DFT results

| crystal | space group | case | method | remark | ΔE_sub [eV] |
|---|---|---|---|---|---|
| Pb5Sn2Se2Te5 | Cm | Ga substitutional on Pb (GaPb) (site 5 of 5), 1 of 15 replaced | r2SCAN | - | 1.0 |
| MgPb2SnSe4 | P-1 | Cl substitutional on Se (ClSe) (next to 1 Mg, 3 Pb and 2 Sn), 1 of 16 replaced | HSE06 | doubtful: it includes the strain energy of another functional's geometry | 0.2 |